Computed values

Formula; Case; Theory; Remark; Result
reaction Sc(N(CH3)2)3(g) + SiH3N(CH3)2(g) → ScSi(s) + 4 CH3NCH2(g) + 7/2 H2(g); -; ωB97M(2) with measured sublimation enthalpies and rev-vdW-DF2's formation energy of the solid; the same calculation in ωB97M-V missed its lab check; ΔH_r at 298 K 3.52 eV
amorphous Ga-Zn oxide (Ga:Zn = 1:2); "O atom (bonded to 1 Ga and 3 Zn; 3.34 Å from the defect) at interstitial H (charge +1; as a hydroxyl; nearest metals Zn at 2.5 Å, Ga at 2.5 Å, Zn at 2.6 Å, Zn at 2.9 Å and Zn at 3.1 Å)"; r2SCAN; "not checked against measurements; a learned potential made the glass; without the cell's charged background, about 0.2 eV higher per unit of positive charge; with the core hole its sign may differ"; "initial-state O 1s binding energy relative to the average for oxygen in the defect-free film -0.32 eV; initial-state O 1s core-level binding energy shift relative to the same atom in the defect-free structure 0.19 eV"
Si–O bond cleavage in the aluminum silicate cluster model SiF3–OAl(OH)2(H2O) by F⁻ in aqueous solution; 3 added explicit waters, c(etchant) = 1 mol/L, along the associative path; r2SCAN-D4/SMD//B3LYP-D4; "this method missed its lab check; includes the metal's uptake of water; the metal may hold too few waters; forms with a further bridge, which can be much lower, were left out"; "complexation free energy at 25 °C (reactant complex minus separated reactants) -26.9 kJ/mol; Gibbs free energy of the first transition state (Si-F bond formation) relative to the separated reactants at 25 °C -12.4 kJ/mol; G(first intermediate, adduct) − G(separated reactants) at 25 °C -37.6 kJ/mol; G_rel of the 2nd TS (H transfer, 25 °C, reference: reactants at infinite separation) -28.3 kJ/mol; Gibbs free energy of the second intermediate (adduct) relative to the separated reactants at 25 °C -31.0 kJ/mol; G(TS3, Si-O forming) − G(separated reactants) at 25 °C -16.2 kJ/mol"
fragmentation of adsorbed Mo(CO)6 into Mo(CO)5 and CO adspecies on Si-terminated Mo5Si3(110); -; r2SCAN+rVV10//rev-vdW-DF2; "this method puts whole depositions too far uphill; a ligand is bound by another atom than usual"; reaction energy relative to isolated adsorbed species, without coadsorbate interactions -2.53 eV